Formula & Method & Result \\
\hline
P for Si in plane 1 (site 1, with 3 Ge and 1 Si as neighbours) at a contact of amorphous Ti0.50(Si,Ge)0.50 on Si0.5Ge0.5, wide sample 10 & r2SCAN (VASP, relaxed) & segregation energy E_seg from the bulk -0.86 eV; n-SBH change -0.108 eV; excess volume introduced by the dopant -0.0714 Å3 \\
amorphous Ti0.62(Si,Ge)0.38 contact to Si0.5Ge0.5 with Si replaced by S at film site 4 (sample 4, neighbouring atoms 6 Ti, 2 Ge and 2 Si) & PET-MAD (a learned potential, unrelaxed) & segregation energy E_seg from the bulk -1.29 eV \\
substitutional In on Si site 1 of plane 3, with 4 Si nearest neighbors, in sample 2 of an amorphous Ti0.33Si0.67 contact to Si & r2SCAN (VASP, relaxed) & segregation energy E_seg from the bulk -0.385 eV; n-SBH change 0.301 eV; excess volume introduced by the dopant 2.10 Å3 \\
Ga-for-Ge substitution in the amorphous layer of the Ti0.50(Si,Ge)0.50/Si0.5Ge0.5 junction (wide sample 4, site 15, local environment: 5 Ti, 2 Ge, 2 Si) & HSE06 + SOC & segregation energy E_seg from the bulk -0.827 eV; n-SBH change -0.00159 eV \\
B for Si in the film (site 2, with 2 Ti, 3 Ge and 1 Si as neighbours) at a contact of amorphous Ti0.33(Si,Ge)0.67 on Si0.5Ge0.5, sample 3 & r2SCAN (VASP, relaxed) & segregation energy E_seg from the bulk -0.253 eV; n-SBH change 0.134 eV; excess volume introduced by the dopant -9.35 Å3 \\